Calculated properties

With r2SCAN+rVV10, we obtain for Al4CrRu5(110) surface [P4/mmm, #123] (8.4 Å thick layer) (remark: doubtful: it includes the strain energy of another functional's geometry) a surface energy γ of 2.78 J/m^2.

Calculations on the point defect Cl_S (next to 3 Cd and 1 Mg) in CdMgSSe [Pm, #6] (1 of 8 replaced) with DFT (r2SCAN) yield a unit-cell edge length a of 5.934 Å, a lattice parameter b of 4.203 Å, a unit-cell edge length c of 8.400 Å, an average nearest-neighbor distance at the 4-coordinate dopant site of 2.750 Å and a relative change in volume per atom of 1.995 %.